Q: What does HSE06 give for Ca on Ga's site in wurtzite GaN (P63mc) (charge 0, spin 1/2, about Cs symmetry, nucleus: Ga with 4 N at 1.93 to 1.96 Å, 1.96 Å from the atom with the most spin, mean of 2 alike) (remark: the isotropic part lacks core polarization)?
A: The principal value of A(⁶⁹Ga) closest to zero is -94.3 MHz, the gallium-69 hyperfine parameter along the principal axis of second-strongest coupling is -97.3 MHz and the gallium-69 hyperfine parameter along the principal axis of strongest coupling is -99.3 MHz.

Q: What does HSE06 give for a defect pair of a Li atom occupying a Ga lattice site and a vacant O site (Li_{Ga}–Va_{O}) in beta-Ga2O3 (C2/m, no. 12) (charge +1, spin 1/2, on the Ga site with 4 O at a mean 1.84 Å and the O site with 3 Ga at a mean 1.91 Å, about C1 symmetry, nucleus: Ga with 6 O at 1.92 to 2.07 Å, 2.03 Å from the atom with the most spin) (remark: the isotropic part lacks core polarization)?
A: The principal value of A(⁶⁹Ga) closest to zero is -49.6 MHz, the gallium-69 hyperfine parameter along the principal axis of second-strongest coupling is -50.1 MHz and the gallium-69 hyperfine parameter along the principal axis of strongest coupling is -51.1 MHz.